Simulation summary

At the DFT-r2SCAN level, Ti5NbC3 in C2/m shows an electrons per atom (filled shells, Ti 3d) of 2.8, a band centre from the Fermi level (filled shells, Ti 3d) of -1.87 eV, an electrons per atom (filled shells, Nb 4d) of 4.2, a band centre from the Fermi level (filled shells, Nb 4d) of -2.39 eV, an electrons per atom (filled shells, C 2p) of 3.4 and a band centre from the Fermi level (filled shells, C 2p) of -3.48 eV.
According to DFT-r2SCAN, YScRuO6 in P-31c has an electrons per atom (filled shells, Y 4d) of 1.1, a band centre from the Fermi level (filled shells, Y 4d) of -3.33 eV, an electrons per atom (filled shells, Sc 3d) of 1.2, a band centre from the Fermi level (filled shells, Sc 3d) of -3.25 eV, an electrons per atom (filled shells, Ru 4d) of 5.4 and a band centre from the Fermi level (filled shells, Ru 4d) of -4.91 eV.
At the DFT-r2SCAN level, LaRh3Si2 in Imma shows an electrons per atom (filled shells, La 5d) of 2.1, a band centre from the Fermi level (filled shells, La 5d) of -3.03 eV, an electrons per atom (filled shells, La 4f) of 0.2, a band centre from the Fermi level (filled shells, La 4f) of -2.27 eV, an electrons per atom (filled shells, Rh 4d) of 8.4 and a band centre from the Fermi level (filled shells, Rh 4d) of -3.04 eV.
According to DFT-r2SCAN, Ta4FeCu in P4/mcc has an electrons per atom (filled shells, Ta 5d) of 4.1, a band centre from the Fermi level (filled shells, Ta 5d) of -2.08 eV, an electrons per atom (filled shells, Fe 3d) of 6.8, a band centre from the Fermi level (filled shells, Fe 3d) of -2.45 eV, an electrons per atom (filled shells, Cu 3d) of 9.6 and a band centre from the Fermi level (filled shells, Cu 3d) of -3.99 eV.
According to DFT-r2SCAN, Hf3Ni2Pd2P4 in Pm has an electrons per atom (filled shells, Hf 5d) of 3.1, a band centre from the Fermi level (filled shells, Hf 5d) of -3.65 eV, an electrons per atom (filled shells, Ni 3d) of 8.8, a band centre from the Fermi level (filled shells, Ni 3d) of -2.71 eV, an electrons per atom (filled shells, Pd 4d) of 9.2 and a band centre from the Fermi level (filled shells, Pd 4d) of -4.08 eV.
At the r2SCAN+rVV10 level, C24H12B2N4S4 in P-1 shows an electrons per atom (filled shells, C 2p) of 2.7, a band centre from the valence band top (filled shells, C 2p) of -5.10 eV, an electrons per atom (filled shells, H 1s) of 0.7, a band centre from the valence band top (filled shells, H 1s) of -5.87 eV, an electrons per atom (filled shells, B 2p) of 2.0 and a band centre from the valence band top (filled shells, B 2p) of -3.28 eV.
According to DFT-r2SCAN, Sc3Pd4Ga in P4/mmm has an electrons per atom (filled shells, Ga 4p) of 2.5 and a band centre from the Fermi level (filled shells, Ga 4p) of -3.17 eV.
At the r2SCAN+rVV10 level, C19H15OP in P-1 shows an electrons per atom (filled shells, O 2p) of 4.6 and a band centre from the valence band top (filled shells, O 2p) of -3.95 eV.
At the r2SCAN+rVV10 level, Fr3Sn2Br9 in P-3m1 shows an electrons per atom (filled shells, Sn 5s) of 1.5, a band centre from the Fermi level (filled shells, Sn 5s) of -6.86 eV, an electrons per atom (filled shells, Sn 5p) of 1.8, an electrons per atom (filled shells, Br 4p) of 5.4 and a band centre from the Fermi level (filled shells, Br 4p) of -2.97 eV.
According to r2SCAN+rVV10, Rb2MgZr2Te6 in C2/m has an electrons per atom (filled shells, Rb 4p) of 6.0, a band centre from the valence band top (filled shells, Rb 4p) of -11.78 eV, an electrons per atom (filled shells, Zr 4d) of 2.7, an electrons per atom (filled shells, Te 5s) of 1.8, a band centre from the valence band top (filled shells, Te 5s) of -10.67 eV and an electrons per atom (filled shells, Te 5p) of 4.8.
According to DFT-r2SCAN, YRh5InAs2 in P4/mmm has an electrons per atom (filled shells, Y 4d) of 1.9, a band centre from the Fermi level (filled shells, Y 4d) of -3.30 eV, an electrons per atom (filled shells, Rh 4d) of 8.3, a band centre from the Fermi level (filled shells, Rh 4d) of -2.54 eV, an electrons per atom (filled shells, In 5s) of 1.1 and a band centre from the Fermi level (filled shells, In 5s) of -6.21 eV.
At the DFT-r2SCAN level, K3Sb(NO3)3F3 in Cmc2_1 shows an electrons per atom (filled shells, N 2p) of 1.8, a band centre from the valence band top (filled shells, N 2p) of -7.80 eV, an electrons per atom (filled shells, O 2p) of 4.5, a band centre from the valence band top (filled shells, O 2p) of -3.15 eV, an electrons per atom (filled shells, F 2p) of 5.6 and a band centre from the valence band top (filled shells, F 2p) of -3.76 eV.
At the r2SCAN+rVV10 level, CH3N5 in P2_12_12_1 shows an electrons per atom (filled shells, C 2p) of 2.0, a band centre from the valence band top (filled shells, C 2p) of -6.67 eV, an electrons per atom (filled shells, H 1s) of 0.5, a band centre from the valence band top (filled shells, H 1s) of -8.17 eV, an electrons per atom (filled shells, N 2p) of 3.6 and a band centre from the valence band top (filled shells, N 2p) of -4.92 eV.
At the DFT-r2SCAN level, ordered AuIn0.5Al0.5 in R-3m shows an electrons per atom (filled shells, Au 5d) of 9.6, a band centre from the Fermi level (filled shells, Au 5d) of -4.97 eV, an electrons per atom (filled shells, In 5s) of 1.3, a band centre from the Fermi level (filled shells, In 5s) of -5.23 eV, an electrons per atom (filled shells, In 5p) of 2.1 and a band centre from the Fermi level (filled shells, In 5p) of -3.78 eV.
At the DFT-r2SCAN level, PbNb3S6 in P6_3/mcm shows an electrons per atom (filled shells, Pb 6s) of 1.9, a band centre from the Fermi level (filled shells, Pb 6s) of -7.80 eV, an electrons per atom (filled shells, Pb 6p) of 1.4, an electrons per atom (filled shells, Nb 4d) of 4.1, an electrons per atom (filled shells, S 3p) of 4.5 and a band centre from the Fermi level (filled shells, S 3p) of -3.60 eV.
According to DFT-r2SCAN, TiTcCoSn in F-43m has an electrons per atom (filled shells, Sn 5s) of 1.3, a band centre from the valence band top (filled shells, Sn 5s) of -9.09 eV, an electrons per atom (filled shells, Sn 5p) of 2.9 and a band centre from the valence band top (filled shells, Sn 5p) of -4.37 eV.
According to DFT-r2SCAN, FeIrS4 in P2_1/c has an electrons per atom (filled shells, Fe 3d) of 6.9, a band centre from the Fermi level (filled shells, Fe 3d) of -2.59 eV, an electrons per atom (filled shells, Ir 5d) of 7.5, a band centre from the Fermi level (filled shells, Ir 5d) of -4.61 eV, an electrons per atom (filled shells, S 3p) of 4.3 and a band centre from the Fermi level (filled shells, S 3p) of -5.92 eV.
According to DFT-r2SCAN, Th3P4-type Pa3As4 has an electrons per atom (filled shells, Pa 6d) of 2.9, an electrons per atom (filled shells, Pa 5f) of 1.7, a band centre from the Fermi level (filled shells, Pa 5f) of -1.26 eV, an electrons per atom (filled shells, As 4s) of 1.4, a band centre from the Fermi level (filled shells, As 4s) of -10.97 eV and an electrons per atom (filled shells, As 4p) of 3.3.
At the r2SCAN+U level, CoSO4 in I-4 shows an electrons per atom (filled shells, Co 3d) of 7.2, a band centre from the valence band top (filled shells, Co 3d) of -2.45 eV, an electrons per atom (filled shells, S 3p) of 1.2, a band centre from the valence band top (filled shells, S 3p) of -6.95 eV, an electrons per atom (filled shells, O 2p) of 4.9 and a band centre from the valence band top (filled shells, O 2p) of -3.70 eV.
At the r2SCAN+rVV10 level, C6H11N7O4 in P-1 shows an electrons per atom (filled shells, C 2p) of 1.9, a band centre from the valence band top (filled shells, C 2p) of -6.96 eV, an electrons per atom (filled shells, H 1s) of 0.4, a band centre from the valence band top (filled shells, H 1s) of -8.67 eV, an electrons per atom (filled shells, O 2p) of 4.8 and a band centre from the valence band top (filled shells, O 2p) of -4.53 eV.
According to DFT-r2SCAN, BaBeUN3 in P21/m has an electrons per atom (filled shells, Ba 5p) of 5.9, a band centre from the valence band top (filled shells, Ba 5p) of -13.35 eV, an electrons per atom (filled shells, U 6d) of 1.8, a band centre from the valence band top (filled shells, U 6d) of -3.71 eV, an electrons per atom (filled shells, U 5f) of 2.7 and a band centre from the valence band top (filled shells, U 5f) of -1.57 eV.
According to r2SCAN+rVV10, La4PTe3 in Cmmm has an electrons per atom (filled shells, La 5d) of 2.1, an electrons per atom (filled shells, La 4f) of 0.2, a band centre from the Fermi level (filled shells, La 4f) of -2.22 eV, an electrons per atom (filled shells, P 3p) of 3.8, a band centre from the Fermi level (filled shells, P 3p) of -2.80 eV and an electrons per atom (filled shells, Te 5s) of 1.6.
According to DFT-r2SCAN, Pa(SeO3)2F in C2/c has an electrons per atom (filled shells, Pa 6d) of 1.6, a band centre from the valence band top (filled shells, Pa 6d) of -3.77 eV, an electrons per atom (filled shells, Pa 5f) of 1.4, a band centre from the valence band top (filled shells, Pa 5f) of -2.40 eV, an electrons per atom (filled shells, Se 4p) of 2.0 and a band centre from the valence band top (filled shells, Se 4p) of -4.65 eV.
According to DFT-r2SCAN, NaH2As3O9 in P-1 has an electrons per atom (filled shells, H 1s) of 0.3, a band centre from the valence band top (filled shells, H 1s) of -6.45 eV, an electrons per atom (filled shells, As 4s) of 0.6, a band centre from the valence band top (filled shells, As 4s) of -9.11 eV, an electrons per atom (filled shells, As 4p) of 1.2 and a band centre from the valence band top (filled shells, As 4p) of -5.01 eV.